formula & symmetry & functional & theoretical VBM–CBM gap [eV] \\
\hline
C₁₆H₁₁Cl₂NO₄ & P1̄ & hybrid DFT (HSE06) & 3.7 \\